First-principles data

At the DFT (PBEsol) level, the (10-10) InAl2P2As surface (P63mc) (film thickness 3.5 Å) shows a valence band maximum below the vacuum level of 5.12 eV.
At the r²SCAN+rVV10 level, the (100) In2GaP2Sb surface (I-4m2) (film thickness 8.4 Å) shows a surface energy of 0.67 J/m2.
According to r2SCAN meta-GGA, a neutral Ge vacancy defect (v_Ge) in Sc2GeN (R-3m) (28 atoms per supercell, pure elements as reference) has a defect formation enthalpy ΔHf of 1.88 eV.
At the HSE06 hybrid DFT level, Cl substituting for V (site 3 of 3) in V5S8 (C2/m) (1 in 10) (remark: doubtful: the cell isn't fully relaxed) shows an energy of substitution of 4.00 eV.
At the HSE06 hybrid DFT level, the (11-20) CaAg2Se2 surface (P-3m1) (film thickness 8.6 Å) shows a calculated minimum direct band gap of 1.751 eV.
At the vdW-DF3-opt2 level, Ba6O5F (C2/m) shows a DOS within ~0.4 eV of EF of 0.186 states/eV per atom.
At the GW (G0W0 from PBEsol) level, a Zn-for-Cd substitution (Zn_Cd) in CdAlSbTe (R3m) (1 out of 7) shows a calculated largest energy gap near the Fermi level of 1.523 eV and a calculated energy gap between occupied and unoccupied states of 1.523 eV.
At the DFT (PBEsol) level, Sc3Ir2Co (Cmmm) shows a K0 of 162 GPa.
At the SG4 level, Ge substituting for Si (next to 6 Ti and 3 Zr) in ZrTiSi (P31m) (1 in 9) shows a DOS within ~0.4 eV of EF of 0.776 states/eV per atom.
At the r2SCAN meta-GGA level, Pt2AuZn6 (C2/m) shows a minimum atomic pair distance r_min of 2.646 Å.
At the MS-B86bl level, Ni2CuAg5Al2 (Pm) shows a magnetic moment of 0.08 μ_B/atom.
At the TM level, an As-for-Si substitution (As_Si) (next to 4 C) in Si2C (disilicon carbide) (I-4m2) (1 out of 20) shows a DOS within ~0.4 eV of EF of 0.175 states/eV per atom.
At the r2SCAN meta-GGA level, a neutral Pd vacancy defect (v_Pd) (site 2 of 5) in Y3TaPd12 (P4/mmm) (32 atoms per supercell, pure elements as reference) shows a defect formation enthalpy ΔHf of 2.10 eV.
At the SevenNet-0 (machine-learned potential) level, Fe5Co (P-1) shows a K0 of 135 GPa.
At the HSEsol level, CsFe2S3 (C2/m) shows a calculated largest energy gap near the Fermi level of 2.336 eV, a calculated energy gap between occupied and unoccupied states of 2.336 eV and a maximum local spin moment of 3.162 μB.
At the r²SCAN+SOC level, a Bi-for-Te substitution (Bi_Te) (site 2 of 2) in LaY2In3Te6 (C2/m) (1 out of 18) (remark: doubtful: it includes the strain energy of another functional's geometry) shows an energy of substitution of 1.65 eV.